Computed values

Th-Bi compound ThBi2 (P4/nmm, #129) by r2SCAN+rVV10 -> net magnetization 0.00 μB/atom
MgZnSn2O6 (R3) by r²SCAN -> formation energy -2.02 eV per atom
cobalt zinc germanide (Co2ZnGe2) (P-3m1, #164) by r²SCAN -> bulk elastic modulus 161 GPa
lithium calcium bromide (LiCaBr3) (P2_1/m, #11) by HSE -> theoretical smallest direct gap 5.97 eV
gadolinium aluminum silicide (GdAlSi) (I4_1md, #109), (101)-oriented surface by r²SCAN -> surface energy γ 1.28 J/m2
barium copper oxide (Ba2CuO3) (Immm, #71) by r2SCAN+rVV10 -> formation energy -2.25 eV per atom
scandium osmium phosphide (ScOsP) (Ima2, #46) by r²SCAN -> theoretical bandgap energy 0.00 eV
lutetium bismuth oxide (LuBi3O6) (R-3, #148), nickel interstitial by r2SCAN, against HSE06's band edges -> donor ionization energy 1.47 eV, acceptor energy level E_A measured from the top of the valence band 2.64 eV, distance of the deepest charge transition level from the closer band edge 1.47 eV
magnesium beryllium arsenide (MgBe2As2) (P-3m1, #164) by r²SCAN -> ρ_calc 4.02 g/cm³, energy above the lowest-energy combination of other phases -55 meV/atom, cohesive energy 3.45 eV per atom
sodium cadmium tin sulfide (Na2CdSnS4) (I-4, #82), (100)-oriented surface by r²SCAN -> surface energy γ 0.43 J/m2
Ti-Pt-Ga compound TiPtGa (P6_3/mmc, #194), (11-23)-oriented surface by r²SCAN -> work function 4.17 eV
perovskite praseodymium scandium oxide (121) by r²SCAN (remark: 4f levels left out) -> ionization energy 6.14 eV